First-principles data

| compound | symmetry | system | theory | remark | result |
|---|---|---|---|---|---|
| the aqueous cleavage of the B-N bond of B(OH)2-NHBH2 (a cluster model of boron nitride) by HF with H3O⁺ | - | 3 further explicit waters, etchant at 1 mol/L, its parts already together, associative path | LC-ωPBE-D3(BJ)/SMD//B3LYP-D4 | this method missed its lab check; in ωB97M-V/SMD it lies below a neighboring minimum, so is no barrier from that side | Gibbs energy of the second transition state relative to the separated reactants (H transfer, 25 °C) 32.6 kJ/mol |
| aqueous conversion of [Ti(C2H5NO2)(OH)3(H2O)2]⁺ (distorted octahedral, singlet, ligand bound by 1 carboxyl O, protonated at amine N) to [TiO(C2H5NO2)(OH)(H2O)2]⁺ (square pyramidal, singlet, ligand bound by 1 carboxyl O, protonated at amine N) | - | balanced by liquid water; ligand, in any protonation state: glycinate | PBE0-D3(BJ)/SMD//B3LYP-D4 with no outer waters | not checked against measurements | standard Gibbs energy change at 25 °C 5.5 kJ/mol |
| amorphous Si3N4 with 4.3 NH2 and 4.3 NH per nm² | - | reaction Ru(tmm)(CO)3 → Ru(tmm)(CO)2* + CO (Ru(tmm)(CO)3 = tricarbonyl(trimethylenemethane)ruthenium) at a full inhibitor layer of butylamine (bound by BuNH2 → C4H11N*; 1.7 per nm²), less one molecule per cell,, 1.16 nm² cell, gas at 10 Pa | transition-state theory on HSE06-D3(BJ)//r2SCAN+rVV10 | not checked against measurements; a lower path may exist; an unconfirmed saddle; its edge-sharing tetrahedra may be unusually reactive; one patch of a glass that a learned potential made; other bonds change too; the slab has a lower form; the top may be a constrained point on the way into the layer; with estimated vibrations | Arrhenius activation energy of the reaction from the adsorbed state (250 °C) 1.62 eV; log10 of the rate constant of the reaction from the adsorbed state in s⁻¹ (250 °C) -2.3; log10 of the reverse rate constant in s⁻¹ (250 °C) 3.4; log10 of the reaction probability per collision (250 °C) -13.1 |
| a-Al2O3 with an OH site density of 7.2 sites/nm² | - | reaction [C4H12NSi]* + Ru(tmm)(CO)3 → [C4H12NSi]Ru(tmm)(CO)2* + CO (Ru(tmm)(CO)3 = tricarbonyl(trimethylenemethane)ruthenium) at a full inhibitor layer of bis(dimethylamino)dimethylsilane (bound by SiMe2(NMe2)2 + H* → SiC4H12N* + C2H7N; 1.8 per nm²), 1.11 nm² cell | rev-vdW-DF2//r2SCAN+rVV10 | not checked against measurements; an unconfirmed saddle; one patch of a glass that a learned potential made; the slab has a lower form | transition-state energy (relative to the separated reactants) 1.58 eV; activation barrier (from the adsorbed state) 2.07 eV |
| 180° wall with an (100) wall plane in the polar o-phase (Pca2_1) of ZrO2 | - | with the tetragonal pattern reversed and the polar layers in register, strained across the polar axis by +1.5% along a and 0% along b | LDA on r2SCAN+rVV10 geometries | not checked against measurements | wall energy 241.3 mJ/m²; barrier for the whole wall to move one step (with oxygen crossing the cation plane) 29.3 mJ/m² |
| a-SiO2 with an OH site density of 4.1 sites/nm² | - | reaction O-H* + Ru(tmm)(CO)3 → O-Ru(CO)3(tmm·H)* (Ru(tmm)(CO)3 = tricarbonyl(trimethylenemethane)ruthenium) at a full inhibitor layer of (3-aminopropyl)triethoxysilane (bound by APTES + H* → SiC7H18NO2* + C2H6O; 1.4 per nm²), 1.45 nm² cell | optB88-vdW//r2SCAN+rVV10 | not checked against measurements; an unconfirmed saddle; one patch of a glass that a learned potential made; the slab has a lower form | transition-state energy (relative to the separated reactants) 1.16 eV; activation barrier (from the adsorbed state) 1.98 eV; shift of the transition-state energy by the inhibitor (inhibited less uninhibited surface, each at its best site) 1.26 eV |
| amorphous InGaZnO4 (a-InGaZnO4) | - | Zn atom (bonded to 4 O; 4.00 Å from the defect) at interstitial H (charge +1; as a hydroxyl; nearest metals Ga at 2.4 Å, In at 2.5 Å, In at 2.7 Å, In at 2.9 Å and In at 3.0 Å) | LAK on r2SCAN geometries | such values missed their lab check; a learned potential made the glass | quadrupole coupling C_Q of ⁶⁷Zn -26.7 MHz |
| the gas-phase reaction AlHI2 → AlI + HI | - | - | optB88-vdW//PBE0-D3(BJ) | the same calculation in ωB97M-V missed its lab check on main-group barriers | activation enthalpy at 298 K (one step) 198.6 kJ/mol |
| trigonal Te | P3121 | B on Te's site, with the pure elements as reservoirs | r2SCAN+rVV10 with HSE06 band edges | an unsure finite-size correction; not checked against measurements | formation energy with Fermi level in mid gap 2.35 eV; most stable charge with Fermi level in mid gap -1 e |
| ZrGeSb | P4/nmm, no. 129 | r2SCAN structure | r2SCAN + Boltzmann transport with a constant mean free path | this method missed its lab check; a component's sign depends on the scattering that is assumed; so anisotropic that a polycrystal's value can lie far from the mean | ordinary weak-field Hall coefficient at 295 K (negative if electron-like) (field along a) 3.29 ×10⁻¹⁰ m³/C; ordinary weak-field Hall coefficient at 295 K (negative if electron-like) (field along c) 3.94 ×10⁻¹⁰ m³/C; ordinary weak-field Hall coefficient at 295 K (negative if electron-like) (averaged over directions) 3.50 ×10⁻¹⁰ m³/C |
| isolated slab with 6 metal-atom layers built from bulk P42/nmc HfO2 in the (101) orientation | - | indexed on a 3.6 × 3.6 × 5.2 Å cell, bare, doped with 1 Ti for Hf per 45 Å² cell, dopants in the outermost cation layer | LDA on r2SCAN+rVV10 geometries | the same calculation in r2SCAN+rVV10 missed its lab check; includes the doped film's leaving its phase | segregation energy from the film's middle (negative if favorable) -0.496 eV per Ti |
| gas-phase dissociation Ta(NtBu)Cl⁺ → Ta(NtBu) + Cl⁺ | - | - | ωB97M-V//ωB97X-D3(BJ) | not checked against measurements | dissociation energy at 0 K 10.54 eV |
| the gas-phase ion-pair formation e⁻ + BiCl3 → BiCl2⁺ + Cl⁻ + e⁻ | - | - | r2SCAN-D4//ωB97X-D3(BJ) | not checked against measurements | thermochemical threshold energy at 0 K 7.91 eV |
| an isolated pair of neutral He and N atoms | - | lowest electronic state found, classical scattering by the repulsive part of the potential, by centre-of-mass energy | scalar-relativistic r2SCAN | not checked against measurements | momentum-transfer cross section (at 100 eV) 0.571 Å²; momentum-transfer cross section (at 300 eV) 0.255 Å²; momentum-transfer cross section (at 1000 eV) 0.0758 Å²; momentum-transfer cross section (at 3000 eV) 0.0184 Å² |
| cubic diamond (C) | - | Hf substitutional, net spin 1 μB at charge +1 and 0 μB at charge 0 | HISS | such values missed their lab check | vertical emission energy if radiative (electron capture at charge +1) 4.93 eV; vertical photoionization energy (electron release from charge 0) 5.58 eV; vertical emission energy if radiative (hole capture at charge 0) 0.44 eV; vertical photoionization energy (hole release from charge +1) 1.09 eV |
| freestanding 1T-HfS2 monolayer with one K adatom | - | - | HSE06 | a shallow level, mostly set by the cell's size; depends on the cell's size; such values missed their lab check | transition level above valence band (+1/0) 1.92 eV; transition level below conduction band (+1/0) 0.26 eV; transition level relative to the vacuum level (+1/0) -5.13 eV |
| near-interface Si dangling bond backed by three Si, Al2O3 on Si(001) | - | 0.9 Å into the Si from interface 1, the upper (001) face of Si against Al2O3, total charge +1, reaction: Si-H + H on an anion → bare Si + H2 | HSE06 | one path at one site in one model; the end was held apart, and is no minimum; this method missed its lab check | reaction energy (final less initial state) 2.04 eV |
| aqueous complexation equilibrium Sb(OH)6⁻ + H⁺ + Cl⁻ = SbCl(OH)5⁻ + H2O | - | - | ωB97M-V/SMD//B3LYP-D4 with 12 explicit outer waters plus a DLPNO-CCSD(T) correction found without them | not checked against measurements, and ωB97M-V/SMD's mean absolute error on binding constants is 1.8 log units | log10 of the equilibrium constant at 25 °C 1.1 |
| Bi3 cluster on H-terminated Si(111) (one H per top Si atom) | - | lowest form found, unreacted with the surface | rev-vdW-DF2 | the same calculation in r2SCAN+rVV10 missed its lab check | binding energy per atom against free atoms (positive if bound) 1.89 eV |
| a-In–Ga–Zn–O with cation ratio In:Ga:Zn = 2:1:2 | - | O atom (bonded to 2 In and 2 Zn; 2.80 Å from the defect) (the lower in coupling of 2 such) at an O vacancy (charge +2; the missing O was bonded to 1 Ga and 3 Zn; nearest metals Ga at 1.8 Å, Zn at 2.0 Å, Zn at 2.2 Å, Zn at 2.7 Å and In at 3.6 Å) | LAK on r2SCAN geometries | such values missed their lab check; a learned potential made the glass | quadrupole coupling C_Q of ¹⁷O 1.27 MHz |
| rhombohedral YOF | R-3m | Mg on Y's site | r2SCAN with HSE06 band edges | this method missed its lab check on levels | zero phonon line (electron capture at charge 0) 5.41 eV; relaxation energy (electron capture at charge 0) 1.82 eV; mean phonon energy (electron capture at charge 0) 48 meV; lower bound on the Huang Rhys factor (electron capture at charge 0) 37.7; classical barrier to nonradiative capture (electron capture at charge 0) 1.77 eV; emission width at 300 K (electron capture at charge 0) 0.81 eV |
| zinc blende AlN with Mg on 16.7% of the cation sites and Si on 16.7% of the cation sites | - | stress-free, one quasi-random Al32Mg8Si8N48 cell | PBEsol | not checked against measurements | lattice constant a 4.389 Å |
| bare Cu(111) | - | reaction Hf(OtBu)4 → C16H35HfO4* + H* (by C-H scission; Hf(OtBu)4 = tetrakis(tert-butoxo)hafnium) at a full inhibitor layer of acetylacetone (enol) (bound by Hacac → C5H7O2* + ½ H2; 2.7 per nm²), 1.48 nm² cell, gas at 10 Pa | transition-state theory on rev-vdW-DF2//r2SCAN+rVV10 | not checked against measurements; assumes that the H is carried off; the inhibitors move aside, over an unknown barrier; with estimated vibrations | log10 of the net rate per site in s⁻¹, ignoring competing reactions (150 °C) -16.0; log10 of the net rate per site in s⁻¹, ignoring competing reactions (250 °C) -14.0; log10 of the net rate per site in s⁻¹, ignoring competing reactions (350 °C) -12.6 |
| Ti2N | P42/mnm, no. 136 | O interstitial, most stable site, O next to 6 Ti and 2 N, O taken from H2O with release of H2 | r2SCAN+rVV10 on rescaled r2SCAN geometries | not checked against measurements | solution energy (without zero-point energy) -1.98 eV; solution energy (with zero-point energy from r2SCAN) -2.20 eV |